Q: What does transition-state theory on r2SCAN+rVV10 give for 1,3-dimethylimidazol-2-ylidene adsorbed on bare Mo(110) (1.12 nm² cell, gas at 10 Pa)?
A: The lg θeq for molecular adsorption at 250 °C, with no reactions considered is 0.0.

Q: What does DFT-r2SCAN give for the SESF on the (111) plane of Pt₃Ti in Pm3̄m, No. 221 (with a shift of 1/3[-1-12] on each of two neighbouring planes) (remark: this method missed its lab check)?
A: The planar fault energy is -78.2 mJ/m².

Q: What does HSE06 on r2SCAN geometries give for an extra Ga atom in organosilicate glass (SiCOH) with one methyl group to each Si (charge +2, Fermi level at mid-gap, mean over cells' lowest sites) (remark: not checked against measurements; the glass is a bond-switching model)?
A: The E_sol vs. isolated Ga atom is 2.23 eV.

Task: estimate the ωB97M-V//ωB97X-D3(BJ) result for the gas-phase electron-impact dissociative ionization e + IrCl(PF₃)₂ → Ir(PF₃)₂⁺ + Cl + 2e (remark: not checked against measurements).
Answer: thermodynamic threshold energy at 0 K 11.94 eV

Q: What does r2SCAN+rVV10//rev-vdW-DF2 give for (CH₃)₃CN/t-WSi₂(112), Si-terminated surface (1.24 nm² cell) (remark: not checked against measurements; the surface itself rearranges; may be far too high, as forms that rebuild the surface were set aside)?
A: The average formation energy per adsorbate at a coverage of 4.8 nm⁻², relative to gas-phase CH₄, NH₃ and H₂ is 3.29 eV.

Task: estimate the ωB97M-V//ωB97X-D3(BJ) result for the protonolysis reaction WCl₅(g) + CH₃OH(g) → W(CH₃O)Cl₄(g) + HCl(g) (remark: this method missed its lab check on transition metals' reaction enthalpies; strong spin-orbit coupling is left out).
Answer: ΔHr(T = 298 K) -49.3 kJ/mol, free enthalpy of reaction ΔrG at 100 °C and 1 bar -47.3 kJ/mol, free enthalpy of reaction ΔrG at 200 °C and 1 bar -46.6 kJ/mol, free enthalpy of reaction ΔrG at 300 °C and 1 bar -46.0 kJ/mol and free enthalpy of reaction ΔrG at 400 °C and 1 bar -45.5 kJ/mol

Q: What does transition-state theory on r2SCAN+rVV10 give for the reaction RuCpEt(CO)2 → Ru(C5H5)(CO)2* + Et* (RuCpEt(CO)2 = dicarbonyl(cyclopentadienyl)(ethyl)ruthenium) on amorphous HfO₂ with 6.7 OH per 100 Å² of surface (1.19 nm² cell, gas at 10 Pa) (remark: this method missed its lab check on sticking probabilities; a lower path may exist; a structure isn't fully relaxed; one patch of a glass that a learned potential made; the product can fall back, so it assumes a further step that takes 1 s; the saddle may be that of another motion; with estimated vibrations)?
A: The log10 of the site-normalized net reaction rate in s⁻¹ at 150 °C, with competing channels neglected is -19.6, the log10 of the site-normalized net reaction rate in s⁻¹ at 250 °C, with competing channels neglected is -17.6, the log10 of the site-normalized net reaction rate in s⁻¹ at 350 °C, with competing channels neglected is -17.2 and the log10 of the site-normalized net reaction rate in s⁻¹ at 450 °C, with competing channels neglected is -16.9.

Task: estimate the HSE06-D3(BJ)//r2SCAN+rVV10 result for bis(2,4-dimethylpentadienyl)ruthenium adsorbed on β-phase Si₃N₄(0001) covered by 6.0 OH and 6.0 NH per nm² (1.50 nm² cell) (remark: not checked against measurements; the slab has a lower form).
Answer: energy of molecular adsorption, with negative values meaning bound -0.95 eV

Task: estimate the transition-state theory on ωB97M(2)//PBE0-D3(BJ) with Lindemann falloff result for the gas-phase reaction Ni(Me-amd)2 → Ni(Me-amd)(CH3) + CH3NCNCH3 (Me-amd: N,N'-dimethylacetamidinate) (remark: the same calculation in ωB97M-V missed its lab check on main-group rates; the saddle lies below the separated products; far from the other functionals; a ground state's spin is unsure; a bond opens before this saddle, over an unknown barrier; the products need a change of spin).
Answer: log10 of the upper-bound first-order rate constant (s⁻¹) at 300 °C under 100 Pa of N₂ -4.7

Task: estimate the DFT-PBEsol result for baddeleyite-type (P21/c) ZrO₂ with Ge substituting 6.25% of the cations and uncompensated vacancies on 1.56% of the O sites (stress-free, one quasi-random Zr30Ge2O63 cell) (remark: not checked against measurements).
Answer: tr(ε^S)/3 (static, relative) 20.5, ⟨ε∞⟩ 5.34, lowest principal clamped static permittivity ε^S 17.4, intermediate principal value of the clamped static dielectric tensor 21.0 and highest principal component of the static clamped-strain permittivity 23.0

Task: estimate the PBEsol (partly with r2SCAN force constants) + T-matrix and Boltzmann transport result for Fe replacing C in 4H-silicon carbide in P6₃mc, No. 186 (4H polytype, quasi-cubic (k) C site, charge +2, 2 unpaired electrons, Fe relaxed off the site, no free-carrier scattering, 1e20 defects/cm³) (remark: the same calculation in r2SCAN missed its lab check on dopants that give free carriers; the defect's scattering is probably a little low; leaves out scattering by the defect's spin or reorientation; from a small supercell, whose images affect the defect strongly; rough, as it relaxed to another structure than r2SCAN's; that move may be an artifact of one k-point; sensitive to a small gap between the defect's levels).
Answer: mean defect-induced phonon scattering rate at 2 THz 2.2 ns⁻¹, mean defect-induced phonon scattering rate at 3 THz 64 ns⁻¹, mean defect-induced phonon scattering rate at 4 THz 120 ns⁻¹, mean defect-induced phonon scattering rate at 6 THz 240 ns⁻¹, mean defect-induced phonon scattering rate at 8 THz 210 ns⁻¹ and mean defect-induced phonon scattering rate at 12 THz 190 ns⁻¹

Q: What does ωB97M-V//r2SCAN+rVV10 give for the reaction O-Hf(NEtMe)3* + H2O + H2O → O-Hf(NEtMe)2(OH)* + HNEtMe + H2O (co-reactant's ligand exchange; following O-H* + Hf(NEtMe)4 → O-Hf(NEtMe)3* + HNEtMe; the grafted Hf is bonded to one O and one OH of the surface) on α-cristobalite SiO₂(101) with 4.9 single Si-OH groups per nm² (1.63 nm² cell) (remark: not checked against measurements)?
A: The E_ads of both co-adsorbed molecules before reaction (negative if bound) is -1.21 eV, the overall reaction energy, from separated reactants to separated products is -0.37 eV, the E_rxn at the most stable site found (separated products vs. separated reactants) is -0.58 eV, the energy of the adsorbed products relative to the separated reactants, before desorption is -1.48 eV and the E(both gaseous products desorbed) − E(both adsorbed) is 1.11 eV.

Task: estimate the ωB97X-D3(BJ) result for gaseous MoO2Cl(NEtMe) (name: chloro(ethylmethylamido)dioxomolybdenum).
Answer: Hirshfeld charge q(Mo) 0.87 e, Hirshfeld atomic charge of each O -0.36 e, Hirshfeld charge q(Cl) -0.22 e and Hirshfeld partial charge on the ethylmethylamino group 0.06 e

Task: estimate the DFT-r2SCAN result for an O atom (bonded to 1 In and 3 Zn; 2.74 Å from the defect) at an O vacancy (charge +2; the missing O was bonded to 2 In and 2 Zn; nearest metals In at 2.2 Å, Zn at 2.3 Å, Zn at 2.4 Å, In at 2.6 Å and Zn at 3.4 Å) in amorphous In-Zn oxide (In:Zn = 1:2) (remark: not checked against measurements; a learned potential made the glass; includes a lasting rearrangement of the glass; without the cell's charged background, about 0.2 eV higher per unit of positive charge; with the core hole its sign may differ).
Answer: O 1s binding energy shift without final-state effects, relative to the O average in the defect-free film 0.06 eV and initial-state contribution to the O 1s binding energy shift, referenced to the same atom with no defect present 0.41 eV

Q: What does ωB97M-V//ωB97X-D3(BJ) give for the product complex of the gas-phase reaction CH3CH2OH + Si(OH)3(Si(OH)3) → SiH(OH)3 + Si(OH)3(OCH2CH3) (singlet; second reactant: a molecular model of an oxygen vacancy, which is an Si-Si bond; surface modeled: silica) (remark: not checked against measurements)?
A: The ΔH(298 K) relative to separated reactants is -192.9 kJ/mol.

Task: estimate the DFT-r2SCAN result for an O atom (bonded to 2 Ga; to 1 In and 2 Ga without the defect; 1.55 Å from the defect) at interstitial H (charge -1; as a hydroxyl; nearest metals Ga at 2.3 Å, Zn at 2.5 Å, Ga at 2.7 Å, Ga at 2.8 Å and Zn at 3.0 Å) in low-density a-InGaZnO₄ (ρ = 4.75 g/cm³) (remark: not checked against measurements; a learned potential made the glass; it may ionize in a larger cell; metals trap two of the electrons, and in HSE06 such forms are almost never as stable as charge +1; includes a lasting rearrangement of the glass; without the cell's charged background, about 0.2 eV higher per unit of positive charge; with the core hole its sign may differ).
Answer: O 1s binding energy shift without final-state effects, relative to the O average in the defect-free film -0.54 eV and initial-state contribution to the O 1s binding energy shift, referenced to the same atom with no defect present -0.69 eV

Q: What does harmonic transition-state theory on rev-vdW-DF2 give for SiBrI₂(ads) → SiI₂(ads) + Br(ads) on Si-terminated Mo₃Si(110) (remark: this method missed its lab check on barriers)?
A: The log10 kf(200 °C) in s⁻¹ is 8.3, the log10 kf(300 °C) in s⁻¹ is 9.1, the log10 kf(400 °C) in s⁻¹ is 9.6 and the log10 of the reverse rate constant in s⁻¹ at 300 °C, per site at unit coverages is 9.0.

Task: estimate the rev-vdW-DF2 result for CH3NCH2 adsorbed on Si-terminated C49-TiSi2(021) (axes a < c < b) (remark: this method missed its lab check on binding energies).
Answer: Gibbs adsorption energy within the harmonic approximation at 200 °C and 10 Pa -0.30 eV, Gibbs adsorption energy within the harmonic approximation at 300 °C and 10 Pa -0.02 eV and Gibbs adsorption energy within the harmonic approximation at 400 °C and 10 Pa 0.25 eV

Task: estimate the PBE0-D3(BJ)/SMD//B3LYP-D4 with no outer waters result for the aqueous-phase conversion of [Fe(H₂O)₆]³⁺ to [FeI(H₂O)₅]²⁺ by coordination of I⁻ and loss of H₂O (remark: the same calculation in ωB97M-V/SMD missed its lab check; the method's mean absolute error on like measurements is 8.8 log units).
Answer: log K for binding at 25 °C 9.2

Task: estimate the CCSD(T)//ωB97X-D3(BJ) result for the gas-phase dissociative electron attachment e⁻ + SiH2(NEt2) → SiH(NEt2) + H⁻ (remark: not checked against measurements).
Answer: thermodynamic threshold energy at 0 K 1.37 eV

Q: What does DFT-r2SCAN give for N in an interstitial position in Ru₂Al₃ in I4/mmm, No. 139 (remark: not checked against measurements)?
A: The relative formation energy of N (most stable site = 0) under extreme Ru-rich conditions, at which a native defect forms at no energy cost is 0.00 eV, the relative formation energy of N (most stable site = 0) under extreme Al-rich conditions, at which a native defect forms at no energy cost is 0.00 eV and the defect formation energy relative to the lowest-energy N site, with chemical potentials halfway between their extremes is 0.00 eV.

Task: estimate the DFT-r2SCAN result for an In atom (bonded to 5 O and 1 H; to 6 O without the defect; 2.32 Å from the defect) at an O vacancy holding one H (charge +1; as H on metal; the missing O was bonded to 2 In and 2 Ga; nearest metals Ga at 1.8 Å, Ga at 2.0 Å, In at 2.3 Å, In at 2.4 Å and Ga at 3.4 Å) in amorphous InGaZnO_x (In/Ga/Zn molar ratio 4/1/1) (remark: such values missed their lab check, which had only other elements; a learned potential made the glass).
Answer: C_Q(¹¹⁵In) 128 MHz and ηQ 0.37

Q: What does scalar-relativistic MP2 give for a free pair of neutral bromine and krypton atoms (lowest electronic state found, relative to the separate atoms) (remark: not checked against measurements)?
A: The E_int at R = 1.2 Å is 78.01 eV, the E_int at R = 1.3 Å is 53.29 eV, the E_int at R = 1.4 Å is 36.80 eV, the E_int at R = 1.5 Å is 25.89 eV, the E_int at R = 1.6 Å is 18.73 eV and the E_int at R = 1.8 Å is 9.477 eV.

Q: What does r2SCAN+rVV10 give for ZrO₂:Co (6.25 cat%) in the monoclinic P21/c phase with compensating V_O on 3.12% of sites (stress-free, one quasi-random Zr30Co2O62 cell)?
A: The mean net Bader charge of Co is 1.36 e, the mean net Bader charge of Zr is 2.68 e and the mean net Bader charge of O is -1.34 e.

Q: What does HSE06 ΔSCF on r2SCAN+rVV10 geometries give for a surface Zr atom (bonded to 6 O, and to N of the adsorbate; 0.9 Å below the adsorbate-free surface's top heavy atom; one of 2 alike) beside intact adsorbed Hf(NMe2)4 on clean (1̄11)-oriented monoclinic ZrO₂ surface (coverage 0.75 per nm²) (remark: its lab check passed, but had no case like this; less sure for a transition metal in a compound)?
A: The zirconium 3d5/2 core-electron binding energy shift (ΔCEBE) from the same level in the substrate is -0.28 eV.

Q: What does scalar-relativistic ωB97M-V give for a free pair of neutral xenon and hafnium atoms (lowest electronic state found, relative to the separate atoms) (remark: not checked against measurements; lacks spin-orbit coupling, which matters here)?
A: The E_int at R = 2 Å is 8.309 eV, the E_int at R = 2.2 Å is 4.131 eV, the E_int at R = 2.4 Å is 2.035 eV, the E_int at R = 2.6 Å is 1.017 eV, the E_int at R = 2.8 Å is 0.527 eV and the E_int at R = 3 Å is 0.287 eV.

Task: estimate the HSE06 on r2SCAN geometries result for GaN (P63mc) with Se on 2.78% of the N sites (1.2×10²¹ cm⁻³) (periodic array of neutral dopants, at the undoped r2SCAN lattice, no spin-orbit coupling) (remark: not checked against measurements).
Answer: Fermi level relative to the conduction band minimum of the undoped host at the same electron concentration with a jellium background 1.370 eV

Q: What does CCSD(T)//ωB97X-D3(BJ) give for CF₃CO(g) dissociating to CF₃(g) and CO(g) (parent molecule: trifluoroacetyl radical) (remark: not checked against measurements)?
A: The ΔE_diss(0 K) is 0.21 eV.

Q: What does HSE06 on r2SCAN geometries give for shear displacement of 1/2[11̄0] across the (111) slip plane in CdTe (cadmium telluride) in F4̄3m, No. 216 (in the shuffle set, under 3% tensile strain along the plane's normal, counting the work against that constant stress) (remark: not checked against measurements)?
A: The unstable stacking-fault energy, also relaxed sideways is 486 mJ/m².

Task: estimate the harmonic transition-state theory on rev-vdW-DF2 result for the reaction Al(N(CH3)2)(iPr-amd)* → Al(N(CH3)2)* + iPr-amd* on Al/Ni-terminated NiAl(110) (iPr-amd: N,N'-diisopropylacetamidinate) (remark: this method missed its lab check on barriers; the saddle has no imaginary mode on a rigid slab; DFT didn't follow the whole path).
Answer: log10 kf(200 °C) in s⁻¹ -1.3, log10 kf(300 °C) in s⁻¹ 1.3, log10 kf(400 °C) in s⁻¹ 3.2 and log10 of the reverse rate constant in s⁻¹ at 300 °C, per site at unit coverages 8.4

Q: What does LAK on r2SCAN geometries give for an O atom (bonded to 4 In; to 3 In without the defect; 2.66 Å from the defect) at interstitial H (charge -1; as H on metal; nearest metals In at 1.8 Å, In at 2.1 Å, In at 2.8 Å, In at 2.8 Å and In at 2.8 Å) in amorphous InGaZnO_x (In/Ga/Zn molar ratio 10/1/1) (remark: such values missed their lab check; a learned potential made the glass; usually not the lowest form at this charge)?
A: The ¹⁷O quadrupole coupling constant (C_Q) is 2.57 MHz.

Q: What does DFT-r2SCAN give for an In atom (neighbours O at 2.10, 2.12, 2.15, 2.19, 2.22 and 2.41 Å; nearest metal Ga at 2.95 Å) in amorphous indium gallium oxide with an atomic In:Ga ratio of 3:1 (defect-free, quenched sample 4) (remark: not checked against measurements; a learned potential made the glass)?
A: The In 1s binding energy shift without final-state effects, relative to the In average in the defect-free film is -0.18 eV.